Computed values

pristine (110) surface of rutile TiO₂, ordered monolayer of the carboxylic acid C12H25NO2 (R-COOH → RCOO* + H*, R = 11-aminoundecyl, H* on a surface anion), molecular coverage 3.49 nm⁻², 2 per periodic cell by optB88-vdW on rev-vdW-DF2 geometries (remark: this kind of calculation missed its lab check; sensitive to the slab's thickness; such changes were mostly too negative; protons moved, so the layer isn't quite the equation's product) => work function change upon coating (vacuum level shift, no band bending) -2.48 eV